Crystal, Symmetry, System, Method, "Distance from the H atom to its nearest neighbour, Al (charge 0) [Å]", Displacement of the H atom from the lattice site (charge 0) [Å], "Distance from the H atom to its nearest neighbour, Al (charge -1) [Å]", Displacement of the H atom from the lattice site (charge -1) [Å], "Distance from the H atom to its nearest neighbour, Al (charge -2) [Å]", Displacement of the H atom from the lattice site (charge -2) [Å]
cubic Al4Sb3As, #215, "H-for-Sb substitution, an ordered alloy", r2SCAN+rVV10, 1.84, 1.42, 1.79, 1.29, 1.74, 1.67